Calculations on MgAu<sub>2</sub>F<sub>12</sub> (space group #115) (at 2 GPa) with B3LYP yield a calculated electronic band gap of 3.5 eV.